First-principles data

| crystal | system | method | remark | shortest N-Hf bond length between adsorbate and surface [angstrom] | largest Δd(N-O) on adsorption [angstrom] |
|---|---|---|---|---|---|
| NO adsorbed at the fluorinated (1̄11) face of monoclinic HfO₂, 18.3 F per square nanometre | coverage 0.76 per nm², intact | r2SCAN+rVV10 | the surface is metastable, as it has a lower form | 2.67 | -0.011 |